compound; symmetry; functional; remark; result
Pm2GeBr2; R-3m; DFT-r2SCAN; 4f levels left out; "maximum n-type power factor along the best axis at 600 K (τ = 10 fs) 72.7 μW/(cm K²); electron conductivity effective mass m*_c (n = 10²⁰ cm⁻³, T = 600 K) 0.36 mₑ; complexity factor N_v*K* at an electron doping level of 10²⁰ cm⁻³ and T = 600 K 7.8; Fermi surface complexity factor at 600 K for a hole concentration of 10²⁰ cm⁻³ 1.9; ratio of best-axis to polycrystalline power factor (n-type) 1.50"
TlAg3TiSe4; P-43m; DFT-r2SCAN; -; "maximum n-type power factor along the best axis at 600 K (τ = 10 fs) 25.7 μW/(cm K²); p-type PF_max (best axis, 600 K, τ = 10 fs) 41.0 μW/(cm K²); electron conductivity effective mass at n = 10²¹ cm⁻³ and 600 K 1.74 mₑ; conductivity effective mass m*_c at 600 K for a hole concentration of 10²¹ cm⁻³ 0.97 mₑ; N_v*K* at 600 K for an electron density of 10²¹ cm⁻³ 1.4; N_v*K* at 600 K for a hole density of 10²¹ cm⁻³ 3.1"
CsPbBi; Imm2; DFT-r2SCAN; -; "maximum n-type power factor along the best axis at 600 K (τ = 10 fs) 98.1 μW/(cm K²); p-type PF_max (best axis, 600 K, τ = 10 fs) 95.2 μW/(cm K²); electron conductivity effective mass m*_c (n = 10²⁰ cm⁻³, T = 600 K) 0.38 mₑ; hole conductivity effective mass m*_c (p = 10²⁰ cm⁻³, T = 600 K) 0.62 mₑ; two-signed thermopower at 600 K 413 uV/K"